Simulation summary

antifluorite K$_{2}$ReCl$_{6}$ in Fm$\bar{3}$m
functional: evGW@r²SCAN
remark: not the ground state
median photon energy of the optical transitions: 12.64 eV